| formula | symmetry | method | remark | ΔE_mix vs. Pm-3n Nb3S and Pm-3n Nb3Se [meV/atom] |
|---|---|---|---|---|
| ordered Nb3Se0.25S0.75 | Fm-3, #202 | DFT-HSE06 | doubtful: it includes the strain energy of another functional's geometry | 3.606 |